alpha-Bi2O3 (P21/c); r2SCAN+U; formation energy: -1.37 eV per atom [measured: formation enthalpy -137.4 kcal/mol (bismite)]
Fe<sub>3</sub>CoAs<sub>8</sub> (P2/m); DFT (r2SCAN); shear modulus: 112 GPa; Young's modulus: 261 GPa